Simulation summary

[r2SCAN+SOC] ordered LaGe0.25Si0.75 (space group Pmm2), -0.75% equibiaxial strain in (001): density of states within about 0.2 eV of the Fermi level = 0.848 states/eV per atom
[DFT (PBEsol)] HfIrSb (space group P42/mmc): calculated band gap = 0.00 eV
[hybrid DFT (HSE06)] MgHf2Pt4Zn (space group R-3m), +2.4% uniaxial strain along [0001]: density of states within about 0.2 eV of the Fermi level = 0.402 states/eV per atom, energy relative to the unstrained cell = 5.247 meV/atom, uniaxial stress, positive in tension = 3.702 GPa
[r2SCAN+rVV10] Ni2Ir4GaAl (space group P4/mmm) (remark: doubtful): lowest optical phonon at the zone centre (negative if imaginary) = 78.11 cm⁻¹
[hybrid DFT (HSE06)] BiFe2NaO6 (space group R3), ↑↓↑↓ spin stacking of (0001) planes: largest spin moment on one atom = 4.108 μB
[SCAN] GaLiSe2 (space group Ibam) (remark: doubtful: it includes the strain energy of another functional's geometry): formation energy = -0.92 eV per atom
[CHGNet 0.3.0 (machine-learned potential)] Ba2Fe2H2OSe2 (space group I4/mmm): lowest optical phonon at the zone centre (negative if imaginary) = -38.22 cm⁻¹
[DFT-LDA] FeRu3 (space group I4/mmm): density of states within about 0.4 eV of the Fermi level = 1.192 states/eV per atom, largest spin moment on one atom = 1.033 μB, magnetocrystalline anisotropy (positive for an easy axis) = 0.014 meV/atom, magnetocrystalline anisotropy per volume (positive for an easy axis) = 0.183 MJ/m³, orbital moment of the most magnetic element = 0.041 μB
[DFT (r2SCAN)] Ta5Cr2 (space group C2/m): elastic Debye temperature = 275.4 K
[DFT (PBEsol)] ordered In0.5Ga0.5Sb (space group R3m): volume = 31.6 Å³ per atom
[PBE0@PBE] Sb2Te3, atomically thin sheet: calculated smallest direct gap = 1.673 eV
[HISS] cubic double perovskite AlNbO6Sr2, (111)-plane biaxial strain: +2.25%, cell clamped out of plane: calculated smallest direct gap = 5.243 eV, energy relative to the unstrained cell = 16.83 meV/atom, mean in-plane stress, positive in tension = 9.836 GPa
[DFT (r2SCAN)] Co2Fe2Mn3 (space group R3m), +0.5% equibiaxial strain in (0001): strain normal to the (0001) plane = -0.230 %
[PET-MAD-S 1.6 (machine-learned potential)] GeSi3Te4Ti2Zr2 (space group Cc) (remark: doubtful: it relaxed to a cell whose proportions differ from the given one's by over 8%): shear modulus (Hill average) = 30.61 GPa, Young's modulus (Hill average) = 72.61 GPa, highest zone-centre vibration of the computed cell = 345.3 cm⁻¹, energy relative to the Fmm2 order = 4.200 meV/atom, Poisson's ratio (Hill average) = 0.186, longitudinal speed of sound in a polycrystal = 3.656 km/s
[hybrid DFT (HSE06)] C6H11I3N2O (space group P2_1/c), pressure: 2 GPa: calculated smallest direct gap = 3.002 eV
[hybrid DFT (HSE06)] O8ScTa2Y (space group I-4): formation energy = -3.35 eV per atom